DFT results

Formula	Symmetry	Functional	E_form [eV/atom]
PbCd2ZnSe4	Cm	HSE	-0.7
Mn3Co4Ga	I4/mmm	r²SCAN	-0.2